Computed values

SrLi3 in Pm-3m by SCAN (remark: doubtful: it includes the strain energy of another functional's geometry) -> energy of mixing from Sr and Li in the Fm-3m structure 94.26 meV/atom